{"formula": "OH-terminated α-cristobalite SiO2(101) with 4.9 single Si-OH groups per nm²", "case": "band of the umbrella of CH3 bonded to C (mixed with the C-C stretch of CH2 bonded to C and Ru; 4 modes per cell) at the reacting site after the step O-H* + Ru(EtCp)(dmpd) → O-Ru(dmpd)* + EtCpH (dmpd = 2,4-dimethylpentadienyl), cell area 1.6 nm²", "xc": "rev-vdW-DF2", "remark": "not checked against measurements; the product may have lower forms", "infrared intensity (per cell, field normal to the surface) [km/mol]": 0.9}